Computed values

According to MACE-MPA-0 (machine-learned potential), Zr8Zn4In3Ga [Immm, orthorhombic] has a GH of 42.05 GPa, a Hill Young's modulus EH of 109.4 GPa, a maximum zone-centre phonon frequency ω_max of the modelled cell of 205.2 1/cm, a Poisson's ratio (Voigt–Reuss–Hill average) of 0.300, a longitudinal sound speed in the polycrystalline material of 4.491 km/s and a shear sound speed (polycrystalline) of 2.399 km/s.
According to MACE-MPA-0 (machine-learned potential), YFe4Sn6 [I-42m, tetragonal] has a GH of 41.12 GPa, a Hill Young's modulus EH of 105.8 GPa, an elastic stiffness c11 of 157.1 GPa, an elastic stiffness c12 of 42.48 GPa, an elastic stiffness c13 of 54.32 GPa and an elastic stiffness c33 of 127.8 GPa.
According to Stillinger-Weber (force field), CdHg2Se3 [Cmc21, orthorhombic] has a GH of 22.48 GPa, a Hill Young's modulus EH of 58.97 GPa, a maximum zone-centre phonon frequency ω_max of the modelled cell of 240.3 1/cm, a CdSe–HgSe mixing energy (P63mc endmembers as reference) of 0.041 meV/atom, a Poisson's ratio (Voigt–Reuss–Hill average) of 0.312 and a longitudinal sound speed in the polycrystalline material of 3.328 km/s.
At the PET-OMat-S (machine-learned potential) level, Ga5Sb3Se3 [Pmm2, orthorhombic] shows a GH of 19.14 GPa, a Hill Young's modulus EH of 47.63 GPa, a maximum zone-centre phonon frequency ω_max of the modelled cell of 257.4 1/cm, a Poisson's ratio (Voigt–Reuss–Hill average) of 0.244, a longitudinal sound speed in the polycrystalline material of 3.407 km/s and a shear sound speed (polycrystalline) of 1.982 km/s.
At the r2SCAN level, CaF2 [P42/mnm] shows a GH of 23.39 GPa, a Hill Young's modulus EH of 63.27 GPa, an elastic stiffness c11 of 78.52 GPa, an elastic stiffness c12 of 69.14 GPa, an elastic stiffness c13 of 54.34 GPa and an elastic stiffness c33 of 142.5 GPa. Experiment gives CaF2 (Fm-3m) a Young's modulus of 98.6 GPa. Experiment gives CaF2 (fluorite, Fm-3m) a shear modulus of 44.4 GPa.
According to MACE-MPA-0 (machine-learned potential), BeCdHgS3 [P3m1, trigonal] has a GH of 17.39 GPa, a Hill Young's modulus EH of 47.41 GPa, an elastic stiffness c11 of 77.10 GPa, an elastic stiffness c12 of 44.82 GPa, an elastic stiffness c13 of 38.79 GPa and an elastic stiffness c33 of 128.5 GPa.
According to Stillinger-Weber (force field), ZnHg3SSeTe2 [Fmm2, orthorhombic] has a GH of 18.20 GPa, a Hill Young's modulus EH of 49.03 GPa, a maximum zone-centre phonon frequency ω_max of the modelled cell of 392.7 1/cm, a Zn4SSeTe2–Hg4SSeTe2 mixing energy (P-4m2 endmembers as reference) of 4.474 meV/atom, a Poisson's ratio (Voigt–Reuss–Hill average) of 0.347 and a longitudinal sound speed in the polycrystalline material of 3.213 km/s.
According to PET-OMAD-S (machine-learned potential), V3MoRu12 [Imm2, orthorhombic] has a GH of 127.5 GPa, a Hill Young's modulus EH of 332.7 GPa, a maximum zone-centre phonon frequency ω_max of the modelled cell of 263.4 1/cm, a VRu3–MoRu3 mixing energy (P63/mmc endmembers as reference) of 2.057 meV/atom, a Poisson's ratio (Voigt–Reuss–Hill average) of 0.304 and a longitudinal sound speed in the polycrystalline material of 6.311 km/s.